Cl-covered AlN(10-10) at a coverage of 6.5 Cl atoms/nm², starting from the clean surface, removal of one surface atom as AlCl3(g), 0.93 nm² cell
functional: RPBE//r2SCAN+rVV10
remark: not checked against measurements; a rebuilt layer, which a real surface needn't reach; an upper bound
lowest-energy removal cost among the sites examined, any ligands taken off the surface: 4.22 eV

CH3C(CH2)NCCHN(ads) → CH3C(CH)NCCHN(ads) + H(ads) on CoSi2(110) with mixed Co/Si termination
functional: harmonic transition-state theory on optB88-vdW//rev-vdW-DF2
remark: the same calculation in rev-vdW-DF2 missed its lab check on barriers
lg(k_fwd/s⁻¹) at 200 °C: 10.4
lg(k_fwd/s⁻¹) at 300 °C: 10.9
lg(k_fwd/s⁻¹) at 400 °C: 11.3
log10 of the reverse rate constant in s⁻¹ at 300 °C, per site at unit coverages: 9.5

amorphous In-Ga-Zn oxide (In:Ga:Zn = 3:2:1), In atom (bonded to 6 O; 3.33 Å from the defect) at an O vacancy holding one H (charge -1; as H on metal; the missing O was bonded to 2 In and 2 Ga; nearest metals Ga at 1.6 Å, Ga at 1.7 Å, In at 2.5 Å, In at 2.9 Å and In at 3.5 Å)
functional: DFT (r2SCAN)
remark: such values missed their lab check, which had only other elements; a learned potential made the glass; metals trap two of the electrons, and in HSE06 such forms are almost never as stable as charge +1; includes a lasting rearrangement of the glass
C_Q (e²qQ/h) of ¹¹⁵In: 167 MHz
EFG tensor asymmetry: 0.60

gaseous SiMe2Et, name: ethyldimethylsilicon
functional: binary-encounter-Bethe (BEB) theory on G0W0 levels//ωB97X-D3(BJ)
remark: not checked against measurements
total electron-impact ionization cross section at 8 eV: 0.0904 Å²
total electron-impact ionization cross section at 10 eV: 0.463 Å²
total electron-impact ionization cross section at 12 eV: 1.07 Å²
total electron-impact ionization cross section at 15 eV: 2.74 Å²
total electron-impact ionization cross section at 20 eV: 6.71 Å²
total electron-impact ionization cross section at 30 eV: 12.1 Å²

Hf(NMe2)4 adsorbed on bare tetragonal SrTiO3(001), TiO2-ended, coverage 0.83 per nm², intact
functional: r2SCAN+rVV10
remark: partly dissociated, with a bond stretched by over 18%; the real surface's reconstruction is left out; at best metastable, as a reacted form is lower in r2SCAN+rVV10; a bond of the surface opens
surface distortion energy: 3.05 eV
adsorbate deformation energy: 5.19 eV
interaction energy between the distorted adsorbate and distorted surface: -12.61 eV
nonlocal dispersion contribution to the adsorption energy: -1.16 eV

V_O–F complex near the m-HfO2(001)/a-SiO2 interface, 0.8 Å into the monoclinic HfO2 from interface 2
functional: DFT (r2SCAN)
remark: one site in one model; a lower state of another sort isn't counted; not checked against measurements
binding energy (positive if bound) relative to interstitial F 3.4 Å into the monoclinic HfO2 (Fermi level at the VBM of monoclinic HfO2): 4.04 eV
binding energy (positive if bound) relative to interstitial F 3.4 Å into the monoclinic HfO2 (Fermi level at mid-gap of monoclinic HfO2): 4.04 eV

hydroxylated α-Al2O3(0001) with 5.1 terminal and 5.1 bridging OH per nm², etch step *Al + *OH + HI(g) → *Al-I + H2O(g) (HI turning OH into H2O), 1.37 nm² cell
functional: r2SCAN+rVV10
remark: not checked against measurements
energy of the separated products relative to the separated reactants: -0.25 eV
energy of reaction from infinitely separated reactants to surface-bound products prior to desorption: -1.09 eV
desorption energy E_des of the volatile product: 0.84 eV

MgO (magnesium oxide) (space group Fm-3m), Sc_Mg–Al_Mg complex, charge +1, spin 1/2, about C2v symmetry, nucleus: O with 6 Mg at 2.07 to 2.11 Å, 4.73 Å from the atom with the most spin, mean of 2 alike
functional: hybrid DFT (HSE06)
¹⁷O A_iso: -4.96 MHz
anisotropic ¹⁷O hyperfine coupling constant b (A∥ = a + 2b): -0.20 MHz
CQ(¹⁷O): 0.26 MHz
asymmetry parameter of the electric-field-gradient (EFG) tensor: 0.07
atomic spin population (Voronoi partitioning): 0.002 electrons
spin-up minus spin-down s occupation in the atom's PAW sphere: 0.001 electrons

alpha-GaN, Va_Ga–P_N complex, net spin 1 μB at charge 0 and 0 μB at charge -1
functional: hybrid DFT (HSE06)
remark: the same atoms are lower as another defect; it has rearranged away from the named sites; one charge would lose its carrier to a band
trap level Et − Ev (0/−): 3.45 eV
trap depth Ec − Et (0/−): -0.24 eV

structural model 2 of the Si(001)/SiO2 interface, Si dangling bond (backed by three Si, a model of the Pb1 centre) with added H near the interface, 1.1 Å into the Si from interface 2
functional: HISS
remark: one site in one model; a lower structure may be missing; the same calculation in HSE06 missed its lab check
energy required to remove the H atom to a free neutral atom at fixed defect charge 0: 3.37 eV
dissociation energy to release a free H atom with the Fermi level at the VBM of Si (positive if bound): 3.22 eV
binding energy relative to an isolated H atom with the Fermi level at Si midgap (positive = bound): 3.37 eV
BE relative to gas-phase atomic H (EC − EF = 0 in Si, positive = favorable binding): 3.37 eV

regular La–O bond near the interface between amorphous HfO2 and amorphous La2O3 on top of it, 0.9 Å into the amorphous HfO2 from interface 1, total charge 0, reaction: La-O + H2 → La-H + H-O
functional: HSE06 + transition-state theory with a kT/h prefactor
remark: one path at one site in one model; the H2 is bound to the site; not checked against measurements
order of magnitude, log10(k/s⁻¹), of the forward rate with zero-point vibrational energy correction at 125 °C: 7.5
order of magnitude, log10(k/s⁻¹), of the forward rate with zero-point vibrational energy correction at 400 °C: 9.9
log10 of the ZPE-corrected reverse rate constant in s⁻¹ at 125 °C: 9.3
log10 of the ZPE-corrected reverse rate constant in s⁻¹ at 400 °C: 11.0

amorphous LaAlO3, reaction Al-O + H2 → Al-H + H-O of one molecule with one Al-O bond, at one 1.81 Å bond picked as typical, with the attacked Al bonded to 5 O, and the leaving O to 2 Al and 1 La at angles of 114° and 125° to the bond
functional: r2SCAN on r2SCAN+rVV10 geometries
remark: barely checked against measurements; a learned potential made the glass; other bonds change too; probably about 0.2 eV too low, to judge by coupled cluster on molecules; the search is unsure in glasses with a metal; the attacked bond doesn't fully break
energy of the transition state with respect to the separated reactants (free molecule and glass): 2.55 eV

Ru (space group Fm-3m), in tension along [211], other stresses relaxed
functional: DFT (PBEsol)
remark: past the first instability in r2SCAN
tensile Cauchy stress σ at a strain of 21.2%: 48.5 GPa
tensile Cauchy stress σ at a strain of 22.5%: 46.2 GPa

bixbyite In2O3 (space group Ia-3), Zn_In–F_O complex, charge +1, spin 1/2, on the In site with 6 O at a mean 2.19 Å, about C1 symmetry, nucleus: Zn with 5 O at 2.04 to 2.12 Å, part of the defect, 2.06 Å from the atom with the most spin
functional: r2SCAN on HSE06 geometries
CQ(⁶⁷Zn): 13.4 MHz
atomic spin population (Voronoi partitioning): 0.046 electrons

Hf(N(CH3)2)4·H2O2 reactant complex preceding gas-phase protolysis to Hf(N(CH3)2)3(OOH) + HN(CH3)2, singlet
functional: ωB97X-D3(BJ)
H-N bond distance (bond that forms during the reaction): 1.71 Å
H-N MBO (bond formed on reaction): 0.12

aqueous cleavage of the Si-O bond of Si(SiH3)3-OH (a cluster model of silicon) by F⁻, 3 further explicit waters, etchant at 1 mol/L, associative path
functional: r2SCAN-D4/SMD//B3LYP-D4
remark: this method missed its lab check; rough, as its top isn't a saddle
log10 of the Eyring rate constant per bond (s⁻¹) at 25 °C and 1 M etchant: -1.0

initially bare Mo(100), then modified (added Cl: 20.2 per nm²), recoil ejection of Cl from the surface, kick along the outward normal to the Cl atom, which has 1 Cl-Mo bond to the surface and lies 2.27 Å below the highest atom, 0.79 nm² cell at 0 K, one trajectory after a recoil of 5.484 eV
functional: r2SCAN molecular dynamics
rise in potential energy 80.87 fs into the simulation: 2.70 eV
rise in potential energy 96.6 fs into the simulation: 2.95 eV
rise in potential energy 113.69 fs into the simulation: 3.11 eV
rise in potential energy 132.02 fs into the simulation: 3.41 eV
rise in potential energy 151.3 fs into the simulation: 3.59 eV

HfO2 (hafnium oxide) (space group Pca21), Ti_Hf–Sr_Hf complex, in its lowest form at each charge
functional: hybrid DFT (HSE06)
remark: the pair may not be bound; the supercell may bias an open shell's anisotropy; not checked against measurements
change in defect formation energy at -1.5% volumetric strain under hydrostatic deformation, charge state -3, Fermi level at the VBM: 323 meV
change in defect formation energy at +1.5% volumetric strain under hydrostatic deformation, charge state -3, Fermi level at the VBM: -312 meV
change in defect formation energy at -2% biaxial strain in the (001) plane for charge state -3, with the Fermi level at the VBM: 391 meV
change in defect formation energy at +2% biaxial strain in the (001) plane for charge state -3, with the Fermi level at the VBM: -493 meV
change in defect formation energy at -1% strain under uniaxial stress along [100], charge state -3, Fermi level at the VBM: 27 meV
change in defect formation energy at +1% strain under uniaxial stress along [100], charge state -3, Fermi level at the VBM: -34 meV

amorphous In-Ga-Zn-O (In:Ga:Zn = 2:1:2), Zn atom (neighbours O at 1.90, 2.01 and 2.03 Å; H at 1.57 Å; nearest metal Zn at 2.79 Å; 1.57 Å from the defect) at an O vacancy with one H 3.2 Å away (charge -1; as H on metal; the missing O was bonded to 1 In, 1 Ga and 2 Zn; the metals nearest to the vacant site are Ga at 1.5 Å, In at 1.9 Å, Zn at 2.2 Å, In at 3.0 Å and In at 3.6 Å)
functional: HSE06 on r2SCAN geometries
remark: such values missed their lab check; a learned potential made the glass; metals trap two of the electrons, and in HSE06 such forms are almost never as stable as charge +1
⁶⁷Zn NQCC (C_Q): 30.0 MHz
EFG tensor asymmetry: 0.15

amorphous InZnO_x (In/Zn = 1/2), O atom (bonded to 1 In and 3 Zn; 3.31 Å from the defect) at interstitial H (charge +1; as a hydroxyl; nearest metals Zn at 2.2 Å, In at 2.5 Å, In at 2.7 Å, Zn at 2.8 Å and Zn at 2.9 Å)
functional: DFT (r2SCAN)
remark: such values missed their lab check; a learned potential made the glass
oxygen-17 quadrupolar coupling C_Q: -1.58 MHz
EFG tensor asymmetry: 0.16

low-cristobalite SiO2(101) with 4.9 single silanol groups per square nanometre, reaction O-Zr(C5H5)(NMe2)2* + O3 → O-Zr(C5H5)(NMe2)(NMeCH2-OOOH)* (oxidant's insertion; following O-H* + ZrCp(NMe2)3 → O-Zr(C5H5)(NMe2)2* + HNMe2; the grafted Zr is bonded to one O of the surface), 1.63 nm² cell
functional: r2SCAN+rVV10
remark: not checked against measurements; a higher saddle may lie on the way; a lower path may exist; one determinant describes ozone poorly
barrier for the reverse reaction: 2.06 eV

bare β-Ga2O3(010) slab, etch step PF3(g) → F (on 2 Ga) + PF2 (on 1 Ga and 1 O), with the surface's Ga-O parted (PF3 breaking its P-F bond), 1.37 nm² cell
functional: r2SCAN+rVV10
remark: not checked against measurements; the adsorbed state is a chemically bound adduct; the path starts from an adduct; the surface is metastable, as it has a lower form
binding energy of the reactant to the surface (negative if bound): -1.30 eV

aqueous conversion of [Sr(C3H3O4)(H2O)6]⁺ (square antiprismatic, singlet, ligand bound by 2 carboxyl O, protonated at carboxyl O) to [Sr(C3H3O4)(H2O)7]⁺ (square antiprismatic, singlet, ligand bound by 1 carboxyl O, protonated at carboxyl O), balanced by liquid water; ligand, in any protonation state: malonate
functional: ωB97M-V/SMD//B3LYP-D4 with 12 explicit outer waters and a learned potential's vibrations
remark: not checked against measurements; unsure by about 10 kJ/mol
standard Gibbs energy difference (products − reactants) at 25 °C: 14.0 kJ/mol

ZnTe (space group F-43m), in tension along [111], other stresses relaxed
functional: DFT (PBEsol)
tensile Cauchy stress σ at a strain of 1%: 0.81 GPa
tensile Cauchy stress σ at a strain of 2.5%: 1.97 GPa
tensile Cauchy stress σ at a strain of 5%: 3.85 GPa
tensile Cauchy stress σ at a strain of 7.5%: 5.55 GPa
tensile Cauchy stress σ at a strain of 10%: 6.98 GPa
tensile Cauchy stress σ at a strain of 12.5%: 8.01 GPa